Calculated properties

When the dissociative attachment process e + ReO2(OH) → O + ReO(OH)⁻ in the gas phase is calculated with CCSD(T)//ωB97X-D3(BJ) (remark: not checked against measurements; some of this molecule's thresholds have a large triples correction), the 0 K thermochemical limit for the reaction is 5.19 eV. We ran B2GP-PLYP-D3(BJ)//ωB97X-D3(BJ) on the gas-phase dissociative ionization e⁻ + dmae → (CH3)2NCH2CH2 + O⁺ + 2 e⁻ (parent molecule: 2-dimethylaminoethoxyl radical) (remark: not checked against measurements) and found that its 0 K thermochemical limit for the reaction is 17.46 eV. We ran r2SCAN-D4//ωB97X-D3(BJ) on the dissociative attachment process e + SnHCl → Cl + SnH⁻ in the gas phase (remark: not checked against measurements) and found that its 0 K thermochemical limit for the reaction is 2.56 eV. When the gas-phase dissociative ionization e⁻ + c-C3F6 → C3F5⁺ (SMILES F[C]1C(F)(F)C1(F)F) (rearranged) + F + 2 e⁻ (parent molecule: hexafluorocyclopropane) is calculated with r2SCAN-D4//ωB97X-D3(BJ), the 0 K thermochemical limit for the reaction is 11.29 eV. When the gas-phase dissociative electron attachment e⁻ + MoMe(CO)3 → Mo(CO)3 + CH3⁻ is calculated with PBE0-D3(BJ)//ωB97X-D3(BJ) (remark: not checked against measurements), the 0 K thermochemical limit for the reaction is 1.74 eV. When the gas-phase ion-pair formation e⁻ + Ti(NH2)2(NMe2)2 → Ti(NH2)2(NMe2)⁺ + NMe2⁻ + e⁻ is calculated with B2GP-PLYP-D3(BJ)//ωB97X-D3(BJ) (remark: not checked against measurements), the 0 K thermochemical limit for the reaction is 8.84 eV. When the gas-phase dissociative ionization e⁻ + TiF(OH)2 → TiF(OH)⁺ + OH + 2 e⁻ is calculated with r2SCAN-D4//ωB97X-D3(BJ) (remark: not checked against measurements), the 0 K thermochemical limit for the reaction is 12.45 eV. We ran CCSD(T)//ωB97X-D3(BJ) on the gas-phase DEA channel CoCl(CO) + e⁻ → CoCl⁻ + CO (remark: not checked against measurements) and found that its 0 K thermochemical limit for the reaction is 0.44 eV. We ran CCSD(T)//ωB97X-D3(BJ) on the dissociative attachment process e + ReO3Cl → Cl + ReO3⁻ in the gas phase (remark: not checked against measurements; some of this molecule's thresholds have a large triples correction) and found that its 0 K thermochemical limit for the reaction is 0.65 eV. We ran r2SCAN-D4//ωB97X-D3(BJ) on the dissociative attachment process e + HfFCl → F + HfCl⁻ in the gas phase (remark: not checked against measurements) and found that its 0 K thermochemical limit for the reaction is 6.39 eV. We ran r2SCAN-D4//ωB97X-D3(BJ) on the gas-phase ion-pair formation e⁻ + PH2(NHMe) → PH(NHMe)⁺ + H⁻ + e⁻ (remark: not checked against measurements) and found that its 0 K thermochemical limit for the reaction is 9.47 eV. When the gas-phase dissociative electron attachment e⁻ + RhF(OH) → RhF + OH⁻ is calculated with ωB97M-V//ωB97X-D3(BJ) (remark: not checked against measurements), the 0 K thermochemical limit for the reaction is 1.59 eV. When O2CH⁻ formation via Li atom loss upon electron attachment to gas-phase Li(O2CH) is calculated with r2SCAN-D4//ωB97X-D3(BJ) (remark: not checked against measurements), the 0 K thermochemical limit for the reaction is 1.76 eV. We ran CCSD(T)//ωB97X-D3(BJ) on the gas-phase dissociative ionization e⁻ + AsMe2(iPr) → AsMe2 + iPr⁺ + 2 e⁻ (remark: not checked against measurements) and found that its 0 K thermochemical limit for the reaction is 10.01 eV. We ran CCSD(T)//ωB97X-D3(BJ) on the formation of the RuH⁺/PF3⁻ ion pair in electron collisions with free RuH(PF3) molecules (remark: not checked against measurements; a ground state's spin is unsure) and found that its 0 K thermochemical limit for the reaction is 10.72 eV. We ran ωB97M-V//ωB97X-D3(BJ) on the gas-phase dissociative ionization e⁻ + MoO(OEt) → MoO + OEt⁺ (rearranged) + 2 e⁻ (remark: not checked against measurements) and found that its 0 K thermochemical limit for the reaction is 10.73 eV. We ran r2SCAN-D4//ωB97X-D3(BJ) on the gas-phase reaction e + NbOBr3 → NbBr3 + O⁺ + 2e (remark: not checked against measurements) and found that its 0 K thermochemical limit for the reaction is 21.34 eV. When dissociative electron capture by Se(SiH3)2 in the gas phase giving Se(SiH3) + SiH3⁻ is calculated with CCSD(T)//ωB97X-D3(BJ) (remark: not checked against measurements), the 0 K thermochemical limit for the reaction is 1.87 eV. We ran CCSD(T)//ωB97X-D3(BJ) on the dissociative attachment process e + RuF4 → F + RuF3⁻ in the gas phase (remark: not checked against measurements) and found that its 0 K thermochemical limit for the reaction is 0.39 eV. We ran r2SCAN-D4//ωB97X-D3(BJ) on the gas-phase dissociative ionization e⁻ + Al(nPr)Cl2 → AlCl2⁺ + nPr + 2 e⁻ (remark: not checked against measurements) and found that its 0 K thermochemical limit for the reaction is 11.03 eV. We ran PBE0-D3(BJ)//ωB97X-D3(BJ) on the gas-phase ion-pair formation e⁻ + SeF → Se⁺ + F⁻ + e⁻ (remark: not checked against measurements) and found that its 0 K thermochemical limit for the reaction is 9.89 eV. When the gas-phase dissociative ionization e⁻ + MeC≡CMe → CH3CCCH2 + H⁺ + 2 e⁻ (parent molecule: 2-butyne) is calculated with CCSD(T)//ωB97X-D3(BJ), the 0 K thermochemical limit for the reaction is 17.46 eV. We ran ωB97M-V//ωB97X-D3(BJ) on the gas-phase dissociative ionization e⁻ + Mo(cod)(CO)4 → Mo(cod)(CO)3 + CO⁺ + 2 e⁻ (cod: 1,5-cyclooctadiene) (remark: not checked against measurements) and found that its 0 K thermochemical limit for the reaction is 15.73 eV. We ran ωB97M-V//ωB97X-D3(BJ) on the gas-phase dissociative ionization e⁻ + Ru(PF3)3 → Ru(PF3)2 + PF3⁺ + 2 e⁻ (remark: not checked against measurements; a ground state's spin is unsure) and found that its 0 K thermochemical limit for the reaction is 12.94 eV.